DFT (r2SCAN) run on L12 HoAl3 (211) surface finished: work function = 3.83 eV
DFT (r2SCAN) run on epsilon-NiIn (P6/mmm), (0001) surface, no spin finished: work function = 4.22 eV
RPBE run on monoclinic PdGeSb (010) surface (P21/c) finished: work function = 4.44 eV
DFT (r2SCAN) run on tetragonal Hf2InGa2 (100) surface (P4/mbm) finished: work function = 4.29 eV
DFT (r2SCAN) run on orthorhombic Sr3Ag2Ga9 (013) surface (Immm) finished: work function = 3.04 eV
DFT (PBEsol) run on tetragonal BaRh2Sn2 (116) surface (I4/mmm) finished: work function = 3.61 eV
DFT (r2SCAN) run on HfMoAl (Imma), (213) surface finished: work function = 3.88 eV
DFT-LDA run on Ti3Ge (I-4), (110) surface finished: work function = 3.92 eV
DFT (r2SCAN) run on orthorhombic LuCoB4 (041) surface (Pbam), ISPIN = 1 finished: work function = 4.15 eV
DFT (r2SCAN) run on LaNi3Cu2 (P6/mmm), (11-21) surface, no spin finished: work function = 3.82 eV
r²SCAN+U+rVV10 run on FeVSbO6 (P42nm), (110) surface finished: work function = 5.72 eV
r²SCAN+rVV10 run on cubic ThB12 (211) surface (Fm-3m) finished: work function = 4.51 eV
DFT (r2SCAN) run on tetragonal Mn2FeAl3 (103) surface (P4/mmm) finished: work function = 4.60 eV
DFT (PBEsol) run on hexagonal Ti5Si3C (21-30) surface (P63/mcm) finished: work function = 4.62 eV
DFT (r2SCAN) run on NiCuAl (P-3m1), (0001) surface, no spin finished: work function = 4.48 eV
DFT (r2SCAN) run on LuBiO2 (R-3m), (01-15) surface finished: work function = 3.22 eV
r²SCAN+rVV10 run on hexagonal Sc10In3Te3 (10-12) surface (P-62m) finished: work function = 3.79 eV
DFT (r2SCAN) run on L12 LaPd3 (Pm-3m), (111) surface finished: work function = 3.53 eV
DFT (r2SCAN) run on orthorhombic Re2FeSi (010) surface (Imm2) finished: work function = 5.02 eV
DFT (r2SCAN) run on hcp Dy (0001) surface (P63/mmc) finished: work function = 3.30 eV; vs measured: Dy (P63/mmc): work function 3.1 eV
DFT (r2SCAN) run on monoclinic Ti2Ta2C3 (201) surface (C2/m) finished: work function = 3.31 eV
DFT (r2SCAN) run on tetragonal Fe5AlSi4 (112) surface (P4/mmm), ISPIN = 1 finished: work function = 4.84 eV
DFT (r2SCAN) run on MgZr5N6 (C2/m), (10-1) surface finished: work function = 1.96 eV
DFT (r2SCAN) run on orthorhombic ZrTa2B4 (112) surface (Immm) finished: work function = 4.19 eV